Simulation summary

Task: estimate the r2SCAN result for Ti6Zn7 [No. 166].
Answer: calculated VBM–CBM gap 0.00 eV

Q: What does HSE06 give for Sc6TeSe5 [C2/m]?
A: The calculated VBM–CBM gap is 0.00 eV.

Task: estimate the r2SCAN result for SrRu2AsP [No. 107].
Answer: calculated VBM–CBM gap 0.00 eV

Task: estimate the HSE06 result for C3H9Al3NO14P3 [No. 9].
Answer: calculated VBM–CBM gap 6.62 eV

Q: What does HSE06 give for ZnBeO2 [No. 122]?
A: The calculated VBM–CBM gap is 4.62 eV.

Task: estimate the r2SCAN result for YPd2GaSi [No. 129].
Answer: calculated VBM–CBM gap 0.00 eV

Q: What does HSE06 give for CoInZrSe3 [No. 63]?
A: The calculated VBM–CBM gap is 0.72 eV.

Task: estimate the HSE06 result for Rb2CaHg2Se4 [C2/m].
Answer: calculated VBM–CBM gap 1.76 eV

Task: estimate the r²SCAN+rVV10 result for Y2SnI2 [R-3m].
Answer: calculated VBM–CBM gap 0.16 eV

Task: estimate the HSE06 result for CoBe4Ga [F-43m].
Answer: calculated VBM–CBM gap 0.11 eV

Q: What does HSE06 give for Sr2Au7Bi [P-4m2]?
A: The calculated VBM–CBM gap is 0.00 eV.

Task: estimate the HSE06 result for cuprous fluoride (CuF) [No. 141].
Answer: calculated VBM–CBM gap 2.60 eV

Q: What does HSE06 give for YZn3As3 [No. 40]?
A: The calculated VBM–CBM gap is 0.78 eV.

Task: estimate the r2SCAN result for ZrPd2Pt5 [No. 69].
Answer: calculated VBM–CBM gap 0.00 eV

Task: estimate the HSE06 result for Y3NpS4 [R-3m].
Answer: calculated VBM–CBM gap 0.00 eV

Task: estimate the r²SCAN+rVV10 result for Y5SbS5 [No. 12].
Answer: calculated VBM–CBM gap 0.00 eV

Q: What does HSE06 give for Pb3CdCl8 [No. 21]?
A: The calculated VBM–CBM gap is 3.61 eV.

Task: estimate the r2SCAN result for Ca5Ru2N6 [No. 15].
Answer: calculated VBM–CBM gap 0.00 eV

Task: estimate the HSE06 result for Ba2PbUS6 [No. 12].
Answer: calculated VBM–CBM gap 1.54 eV

Task: estimate the HSE06 result for Ca3In2As4 [No. 58].
Answer: calculated VBM–CBM gap 0.88 eV

Task: estimate the HSE06 result for KAg2SbS3 [No. 2].
Answer: calculated VBM–CBM gap 2.60 eV

Q: What does HSE06 give for Ca3PbPo4 [Pmmm]?
A: The calculated VBM–CBM gap is 1.68 eV.

Task: estimate the r2SCAN result for Ca3Mg3Zn [No. 11].
Answer: calculated VBM–CBM gap 0.00 eV

Q: What does r2SCAN give for BaSr5Mg6 [No. 65]?
A: The calculated VBM–CBM gap is 0.00 eV.